Simulation summary

Q: What does rev-vdW-DF2//r2SCAN+rVV10 give for AlMe2Cl adsorbed on amorphous Ta2O5 with 4.7 OH per nm² (adsorbed as the whole molecule, 0.79 per square nanometre) (remark: not checked against measurements; one small patch, and a learned potential made the glass; the surface is metastable, as it has a lower form)?
A: The adsorption energy relative to half a free dimethylaluminum chloride molecule, [AlMe2Cl]2 is -1.22 eV.